Simulation summary

compound & symmetry & case & functional & longest O–neighbour distance in the first coordination sphere [Å] & average transverse strain [%] \\
\hline
BaSrTi2O6 & Amm2, No. 38 & -4.5% [001] uniaxial strain & DFT (PBEsol) & 2.032 & 0.951 \\